## (11-20) CuNi surface (space group P-6m2), 6.2 Å film
SevenNet-0 (machine-learned potential) results
surface energy σ: 1.70 J/m2

## In3PAsSb (space group Cm), (010) surface, 6.5 Å film
r2SCAN results
surface energy σ: 0.58 J/m2

## (001) GeSiO4 surface (space group P2_1), 14.3 Å film
PET-MAD-S 1.6 (machine-learned potential) results
surface energy σ: 1.70 J/m2

## InSe (indium(II) selenide) (space group Pnnm), (001) surface, 10.3 Å film
PBEsol+D3(BJ) results
remark: doubtful: it includes the strain energy of another functional's geometry
surface energy σ: 0.77 J/m2

## Al4P3As (space group R3m), (11-20) surface, 9.8 Å film
PBE results
surface energy σ: 0.83 J/m2

## (11-20) Ge7C surface (space group P3m1), 5.7 Å film
PBEsol results
surface energy σ: 0.57 J/m2

## GeSe2 (germanium(IV) selenide) (space group Fdd2), (100) surface, 9.8 Å film
PET-OMat-S (machine-learned potential) results
surface energy σ: 0.25 J/m2

## (010) Bi3Al2Ga surface (space group Imm2), 13.5 Å film
SevenNet-l3i5 (machine-learned potential) results
surface energy σ: 0.34 J/m2

## (11-20) Si2CGe surface (space group P3m1), 5.1 Å film
PET-OMAD-S (machine-learned potential) results
surface energy σ: 0.75 J/m2

## LiAgTe (space group F-43m), (110) surface, 6.9 Å film
PBE+D3(BJ) results
remark: doubtful: it includes the strain energy of another functional's geometry
surface energy σ: 0.51 J/m2

## (110) anatase hafnium dioxide surface, 7.0 Å film
BLYP results
remark: doubtful: it includes the strain energy of another functional's geometry
surface energy σ: 1.67 J/m2

## (010) MnP-type palladium monosilicide surface (space group Pnma), 5.1 Å film
PET-OMat-S (machine-learned potential) results
surface energy σ: 1.17 J/m2

## (001) Cu6Ni surface (space group C2/m), 7.6 Å film
r2SCAN results
remark: doubtful: it includes the strain energy of another functional's geometry
surface energy σ: 1.86 J/m2

## (0001) α-aluminium oxide surface, 4.4 Å film
rigid-ion Morse (force field) results
surface energy σ: 2.81 J/m2
observed: Al2O3 (R-3c): mean surface energy = 1 J/m² (from equilibrium with liquid nickel, sessile drop)

## CoAs (space group Pnma), (001) surface, 5.9 Å film
LDA results
remark: doubtful: it includes the strain energy of another functional's geometry
surface energy σ: 1.53 J/m2

## Hf2Si (dihafnium silicide) (space group I4/mcm), (101) surface, 10.0 Å film
LDA results
surface energy σ: 2.48 J/m2

## (010) Fe3Mn2 surface (space group Fmmm), 3.9 Å film
MEAM (force field) results
surface energy σ: 2.00 J/m2

## ThOS (thorium oxide sulfide) (space group P4/nmm), (100) surface, 9.8 Å film
TPSS results
remark: doubtful: it includes the strain energy of another functional's geometry
surface energy σ: 1.14 J/m2

## rutile (titanium(IV) oxide), (110) surface, 9.7 Å film
SevenNet-0+D3(BJ) (machine-learned potential) results
surface energy σ: 1.06 J/m2
observed: TiO2 (rutile, P42/mnm): mean surface energy = 2.2 J/m² (anhydrous surface)

## (11-20) AgBaAs surface (space group P6_3/mmc), 6.8 Å film
optB88-vdW results
remark: doubtful: it includes the strain energy of another functional's geometry
surface energy σ: 0.90 J/m2

## NbP (space group I41md), (110) surface, 4.7 Å film
PBEsol results
surface energy σ: 2.30 J/m2

## WMo3 (space group Cmmm), (010) surface, 4.5 Å film
PET-MAD-S 1.6 (machine-learned potential) results
surface energy σ: 2.97 J/m2

## (11-20) NbTaLi2O6 surface (space group R-3), 5.2 Å film
MACE-MPA-0 (machine-learned potential) results
remark: doubtful: the cells may differ in a second way, such as a distortion that only some of them made, so their differences needn't come from the stated change
surface energy σ: 0.71 J/m2

## (001) rocksalt lithium bromide surface, 13.8 Å film
WC results
remark: doubtful: it includes the strain energy of another functional's geometry
surface energy σ: 0.15 J/m2

## (11-20) 2H-silver aluminium oxide surface, 7.2 Å film
PBEsol results
surface energy σ: 1.39 J/m2

## (001) B20 cobalt monosilicide surface (space group P2_13), 6.6 Å film
optB86b-vdW results
remark: doubtful: it includes the strain energy of another functional's geometry
surface energy σ: 2.25 J/m2

## (10-10) epsilon-tantalum(III) nitride surface (space group P-62m), 12.0 Å film
LDA results
surface energy σ: 3.36 J/m2

## Ag (space group Fm-3m), (110) surface, 17.6 Å film
PET-OMAD-S (machine-learned potential) results
surface energy σ: 1.24 J/m2
observed: Ag (Fm-3m): mean surface energy = 1.14 J/m²

## (11-20) NiCoIrSi6 surface (space group P3m1), 5.8 Å film
LDA results
remark: doubtful: it includes the strain energy of another functional's geometry
surface energy σ: 1.88 J/m2

## niningerite (magnesium monosulfide), (001) surface, 12.9 Å film
WC results
remark: doubtful: it includes the strain energy of another functional's geometry
surface energy σ: 0.49 J/m2

## MgO (magnesium monoxide), (110) surface, 12.0 Å film
PBEsol results
remark: doubtful: it includes the strain energy of another functional's geometry
surface energy σ: 2.31 J/m2
observed: MgO (Fm-3m): mean surface energy = 1 J/m² (298 K, in vacuum or inert gas)

## (100) AlNO4 surface (space group I-4), 4.6 Å film
r2SCAN+rVV10 results
remark: doubtful: it includes the strain energy of another functional's geometry
surface energy σ: -0.50 J/m2